First-principles data

r2SCAN on r2SCAN+rVV10 geometries run on bare Ru(0001), adsorbed product of the step H2O → OH* + H* (H2O dissociates at a bond to H), coverage 0.99 per nm² (remark: the product may have lower forms) finished: surface work function in the presence of the adsorbate = 4.59 eV
r2SCAN on r2SCAN+rVV10 geometries run on clean W(110) surface, reacted HfCp2Me2 (split into C10H10Hf (on W) and 2 × CH3 (on W)), coverage = 0.88/nm2 (remark: other products may be lower) finished: surface work function in the presence of the adsorbate = 3.39 eV
r2SCAN on r2SCAN+rVV10 geometries run on clean Mo(110) surface, intact adsorbed Hf(OMe)4, coverage = 0.89/nm2 finished: surface work function in the presence of the adsorbate = 3.53 eV
r2SCAN on r2SCAN+rVV10 geometries run on bare Ir(111), adsorbed product of the step SiHMe3 → SiMe3* + H*, coverage 0.98 per nm² (remark: the product may have lower forms) finished: surface work function in the presence of the adsorbate = 5.10 eV
r2SCAN on r2SCAN+rVV10 geometries run on bare Cu(111), intact adsorbed TaF5, coverage 1.14 per nm² finished: surface work function in the presence of the adsorbate = 5.33 eV
r2SCAN on r2SCAN+rVV10 geometries run on bare Pnma-NiSi(010) (shortest cell edge along b), intact adsorbed SiHCl3, coverage = 0.89/nm2 (remark: the thin slab distorts; the surface is metastable, as it has a lower form; at best metastable, as a reacted form is lower) finished: surface work function in the presence of the adsorbate = 5.08 eV
r2SCAN on r2SCAN+rVV10 geometries run on bare, unpassivated (110) RuAl, intact adsorbed SiH(NMe2)3, coverage = 1.00/nm2 (remark: at best metastable, as a reacted form is lower) finished: surface work function in the presence of the adsorbate = 2.99 eV
r2SCAN on r2SCAN+rVV10 geometries run on bare, unpassivated (110) NiAl, intact adsorbed GaEt3, coverage = 1.08/nm2 (remark: at best metastable, as a reacted form is lower) finished: surface work function in the presence of the adsorbate = 4.22 eV